crystal; space group; system; method; remark; result
tetragonal Ni3Sb; #139; -; r2SCAN; -; "DOS within ~0.2 eV of EF 0.727 states/eV per atom; mean magnitude of the group velocity on the Fermi surface 4.069 10⁵ m/s; intraband plasma frequency ωp (isotropic average) 5.372 eV; ab-plane unscreened plasma frequency 5.023 eV; intraband plasma energy for polarisation parallel to the c axis 6.008 eV; ρ × λ (directional average) 7.897 10⁻¹⁶ Ω m²"
rhombohedral V3N2; #167; constrained to the Nb3N2 lattice; r2SCAN; -; DOS within ~0.2 eV of EF 0.863 states/eV per atom
MnAg2AuS4; I-42m; -; LDA; -; "DOS within ~0.2 eV of EF 0.473 states/eV per atom; spin polarisation of the electronic states near the Fermi level 63.48 %; maximum local spin moment 2.246 μB"
rhombohedral TiTaAuC; #160; -; LDA; -; "DOS within ~0.2 eV of EF 0.380 states/eV per atom; mean magnitude of the group velocity on the Fermi surface 2.408 10⁵ m/s"
monoclinic Ca2Ge4AsP3; #6; +4.5% [010]/[001] shear strain; rev-vdW-DF2; -; "DOS within ~0.2 eV of EF 0.063 states/eV per atom; strain energy per atom 7.919 meV/atom; shear stress 2.559 GPa"
cubic MgAg5; #216; -; PBEsol+U; -; DOS within ~0.2 eV of EF 0.359 states/eV per atom
orthorhombic TiTa; #74; -; PBEsol; -; "DOS within ~0.2 eV of EF 1.847 states/eV per atom; mean magnitude of the group velocity on the Fermi surface 2.965 10⁵ m/s; intraband plasma frequency ωp (isotropic average) 5.796 eV; ρ × λ (directional average) 5.480 10⁻¹⁶ Ω m²"
trigonal TiTa2CN2; #156; constrained to the TiW2CN2 lattice; HSE06; -; "DOS within ~0.2 eV of EF 0.278 states/eV per atom; spin polarisation of the electronic states near the Fermi level 48.70 %; maximum local spin moment 0.392 μB"
Ga3AlNSb3; Cm; -; r2SCAN; -; DOS within ~0.2 eV of EF 0.157 states/eV per atom
MgIr2Ga; Fm-3m; -; HSE06; -; "DOS within ~0.2 eV of EF 0.197 states/eV per atom; mean magnitude of the group velocity on the Fermi surface 12.48 10⁵ m/s"
hexagonal YAu5; #191; -; r2SCAN+SOC; -; DOS within ~0.2 eV of EF 0.399 states/eV per atom
tetragonal AgScZr2; #99; -; LAK; -; "DOS within ~0.2 eV of EF 1.254 states/eV per atom; mean magnitude of the group velocity on the Fermi surface 2.206 10⁵ m/s"
Zn6InSn; P-6m2; -; r2SCAN+D3(BJ); doubtful; DOS within ~0.2 eV of EF 0.325 states/eV per atom
monoclinic CuZr2; #12; at 7.5 GPa; optB86b-vdW; -; DOS within ~0.2 eV of EF 0.972 states/eV per atom
rhombohedral CoAu3; #166; -; r2SCAN; -; "DOS within ~0.2 eV of EF 0.472 states/eV per atom; mean magnitude of the group velocity on the Fermi surface 6.255 10⁵ m/s; spin polarisation of the electronic states near the Fermi level -43.22 %; maximum local spin moment 2.144 μB"
tetragonal Ti3Au; #123; biaxially strained by +1% in the (001) plane; PBEsol; -; "DOS within ~0.2 eV of EF 0.979 states/eV per atom; mean magnitude of the group velocity on the Fermi surface 2.137 10⁵ m/s; strain energy per atom 0.462 meV/atom; mean in-plane normal stress in the tension-positive convention 0.507 GPa"
L12 Pt3Ni; Pm-3m; +2.25% shear strain between [110] and [001]; PBEsol; -; "DOS within ~0.2 eV of EF 1.573 states/eV per atom; mean magnitude of the group velocity on the Fermi surface 2.953 10⁵ m/s; maximum local spin moment 0.729 μB; shear stress 2.710 GPa"
tetragonal Ta2MoIr; #123; -; BEEF-vdW; -; "DOS within ~0.2 eV of EF 0.635 states/eV per atom; mean magnitude of the group velocity on the Fermi surface 4.586 10⁵ m/s"
hexagonal CaAu3SnGe; #187; -; PBEsol; -; "DOS within ~0.2 eV of EF 0.453 states/eV per atom; c11 76.38 GPa; c12 84.25 GPa; c13 76.24 GPa; c33 151.7 GPa; c44 2.78 GPa"
ZrTi2Se6; P-3m1; -1.2% uniaxial strain along [1-100]; HSE06+D3(BJ); -; "DOS within ~0.2 eV of EF 0.084 states/eV per atom; strain energy per atom 1.176 meV/atom; longitudinal stress in uniaxial tension (+) or compression (−) -1.400 GPa"
monoclinic SrCaN4; #5; -; HSE06; -; DOS within ~0.2 eV of EF 0.368 states/eV per atom
tetragonal WVSi2; #99; -; PBEsol; -; "DOS within ~0.2 eV of EF 0.500 states/eV per atom; mean magnitude of the group velocity on the Fermi surface 3.510 10⁵ m/s; GH 135.7 GPa; Young's modulus E in the Hill approximation 338.7 GPa; c11 338.8 GPa; c12 142.5 GPa"
hexagonal Au2Sb; #194; -; LDA; -; DOS within ~0.2 eV of EF 0.328 states/eV per atom
cubic TiV4W; #216; -; PBEsol; -; DOS within ~0.2 eV of EF 1.504 states/eV per atom